As measured, AgI (F-43m) has a refractive index of 2.22 (sphalerite, at 589 nm). As measured, AgI (iodyrite, P63mc) has a size of the birefringence of 0.01 (single crystal, at 589 nm). zinc-blende AgI (on the r2SCAN+rVV10 structure) was studied in r²SCAN+rVV10 with independent particles and G0W0's gap, at long wavelengths, where its refraction index equals 2.08 and its linear birefringence equals 0.000.
Within r²SCAN with independent particles and G0W0's gap, at long wavelengths, delafossite AlCuO₂ in R3̄m, #166 (on the r2SCAN structure) is found to have a refraction index of 2.15 and a linear birefringence of 0.285.